Calculations on a single vacancy neighboring substitutional ruthenium (VAu–RuAu) in Au (in the lowest-energy configuration along its migration path) with r²SCAN (remark: a rival form or path lies close; the same calculation in PBEsol missed its lab check) yield a trace of the relaxation volume tensor of -10.3 Å3.

Calculations on the reaction Si-H + HCl → Si-Cl + H2 of one molecule with one Si-H bond in amorphous SiC:H dielectric whose H atomic fraction is 42% (represented by Si40C44H60) (single representative bond, r = 1.48 Å, attacked Si: r(Si-H) = 1.48 Å, r(Si-C) = 1.85/1.87/1.89 Å, leaving H: bound to 1 Si) with r²SCAN on r²SCAN+rVV10 geometries (remark: the same calculation in r2SCAN+rVV10 missed its lab check on reaction energies; the glass is a bond-switching model) yield a ΔE_r (free gas + empty glass → reacted glass + free gaseous byproduct, < 0 if favorable) of -0.36 eV.